We ran DFT-r2SCAN on a Ge-centred dangling bond with Si₂Ge back-bonds near the SiO2/Si0.25Ge0.75(001) interface with Si0.25Ge0.75 at its own relaxed lattice constant (0.9 Å into the Si0.25Ge0.75 from interface 1, total charge 0, reaction: Ge-H + H2O → Ge-OH + H2) (remark: one path at one site in one model; an end point may not be fully relaxed; the products have a lower arrangement; not checked against measurements) and found that its ETS − EFS is 0.97 eV.